Simulation summary

| formula | space group | system | functional | remark | result |
|---|---|---|---|---|---|
| Zn2LiSbSe4 | I-42m | - | MACE-MPA-0 (machine-learned potential) | - | c11 47.48 GPa; c12 31.06 GPa; c13 30.34 GPa; c33 52.75 GPa; c44 -5.51 GPa |
| PdCo2GeSi2 | P4/mmm | - | MACE-MPA-0 (machine-learned potential) | doubtful: it relaxed to a cell whose proportions differ from the given one's by over 8% | c11 292.2 GPa; c12 149.9 GPa; c13 164.7 GPa; c33 263.7 GPa; c44 -9.18 GPa |
| HfW2S8 | P-3m1 | - | PET-OMAD-S+D3(BJ) (machine-learned potential) | - | c11 70.83 GPa; c12 64.53 GPa; c13 22.75 GPa; c33 29.69 GPa; c44 14.56 GPa |
| In2ZnGeO6 | P-3m1 | - | SevenNet-l3i5+D3(BJ) (machine-learned potential) | doubtful: the cell is unstable against strain in DFT | c11 155.7 GPa; c12 114.5 GPa; c13 37.98 GPa; c33 60.62 GPa; c44 -16.29 GPa |
| Li7Pt | Fm-3m | - | SevenNet-l3i5 (machine-learned potential) | - | c11 17.47 GPa; c12 19.72 GPa; c44 16.45 GPa |
| BiNbO4 | I41/a | - | CHGNet 0.3.0 (machine-learned potential) | doubtful: the cell is unstable against strain in DFT | c11 171.2 GPa; c12 102.3 GPa; c13 80.74 GPa; c33 154.8 GPa; c44 30.76 GPa |
| CdBaNaP | P4/nmm | - | DFT-r2SCAN | doubtful: the cell is unstable against strain in DFT | c11 22.08 GPa; c12 40.06 GPa; c13 16.70 GPa; c33 29.71 GPa; c44 1.86 GPa |
| CuCsBr2I | I4/mmm | - | GAM | doubtful: the cell is unstable against strain in DFT | c11 19.35 GPa; c12 8.44 GPa; c13 4.61 GPa; c33 21.62 GPa; c44 -1.02 GPa |
| CuPdPtCo | F-43m | - | EAM (force field) | - | c11 169.1 GPa; c12 181.8 GPa; c44 87.53 GPa |
| NbCoPtAl | F-43m | - | MACE-MPA-0 (machine-learned potential) | - | c11 151.7 GPa; c12 225.1 GPa; c44 -11.93 GPa |
| vanadium disulfide (VS2) | P4_2/mnm | - | DFT-r2SCAN | doubtful: the cell is unstable against strain in DFT | c11 79.95 GPa; c12 178.0 GPa; c13 62.26 GPa; c33 184.5 GPa; c44 74.55 GPa |
| CdBaNaAs | P4/nmm | in the unit cell of NaBaCdSb | DFT-PBEsol | - | c11 25.10 GPa; c12 19.66 GPa; c13 9.47 GPa; c33 22.15 GPa; c44 7.11 GPa |
| Sn2Tl4FeSc2 | I4/mmm | - | DFT-PBEsol | doubtful: the cell is unstable against strain in DFT | c11 93.36 GPa; c12 32.21 GPa; c13 44.48 GPa; c33 109.4 GPa; c44 -26.26 GPa |
| Ca4As2ClI | R-3m | R-3m order with 20% unlike pairs | MACE-MPA-0 (machine-learned potential) | - | c11 54.73 GPa; c12 37.11 GPa; c13 13.46 GPa; c33 36.03 GPa; c44 10.79 GPa; frequency of the highest optical mode at Γ in the computed cell 264.6 1/cm |
| Ga2Hf6Ge | P4/mmm | - | MACE-MPA-0 (machine-learned potential) | - | c11 194.8 GPa; c12 35.00 GPa; c13 66.62 GPa; c33 152.7 GPa; c44 5.65 GPa |
| ScTaN2O | P4mm | at 10 GPa | DFT-PBEsol | - | c11 310.7 GPa; c12 108.9 GPa; c13 136.2 GPa; c33 177.3 GPa; c44 -34.44 GPa |
| NiMnTe2O8 | P-3m1 | - | DFT-r2SCAN | doubtful: the cell is unstable against strain in DFT | c11 132.8 GPa; c12 180.9 GPa; c13 58.68 GPa; c33 201.1 GPa; c44 18.41 GPa |
| Sn12Cu2LaSr | I4/mmm | - | PET-OMAD-S (machine-learned potential) | - | c11 78.78 GPa; c12 34.21 GPa; c13 37.20 GPa; c33 87.09 GPa; c44 -3.73 GPa |
| Cu5Ni4Ti | P4/mmm | - | PET-OMat-S (machine-learned potential) | - | c11 143.9 GPa; c12 176.2 GPa; c13 155.9 GPa; c33 171.8 GPa; c44 106.3 GPa |
| LaN2 | Fm-3m | - | DFT-PBEsol | doubtful: the cell is unstable against strain in DFT | c11 21.08 GPa; c12 151.5 GPa; c44 33.66 GPa |
| Li4Ag3 | I4/mmm | - | PET-OMAD-S (machine-learned potential) | - | c11 40.13 GPa; c12 42.25 GPa; c13 31.25 GPa; c33 46.65 GPa; c44 28.03 GPa |
| SnBa3O5 | P-43m | - | DFT-HSE06 | doubtful: the cell is unstable against strain in DFT | c11 94.86 GPa; c12 74.16 GPa; c44 -11.25 GPa |
| PbHgS2 | P-4m2 | - | MACE-MPA-0 (machine-learned potential) | - | c11 43.94 GPa; c12 26.57 GPa; c13 31.43 GPa; c33 40.90 GPa; c44 -20.25 GPa |
| In5Zr4Zn | P4/mmm | - | PET-OMAD-S (machine-learned potential) | - | c11 133.6 GPa; c12 56.56 GPa; c13 81.77 GPa; c33 90.71 GPa; c44 -72.55 GPa |